Within LAK on r2SCAN geometries, an O atom (neighbours Ga at 1.82 Å (which has 4 O), Zn at 1.90 Å (4 O), Zn at 1.92 Å (3 O); 2.51 Å from the defect) at an O vacancy holding two H (charge +1; as two H on metals; the missing O was bonded to 3 In and 1 Zn; nearest metals Zn at 1.7 Å, In at 2.3 Å, In at 2.3 Å, In at 2.5 Å and Zn at 3.0 Å) in InGaZnO4 in the amorphous state (remark: a learned potential made the glass; the structure isn't a minimum in HSE06; this form is never the stable one in HSE06) is found to have a s-projected atomic spin population (PAW sphere) of 0.003 electrons and a p-orbital spin population in the atom's PAW sphere of 0.056 electrons.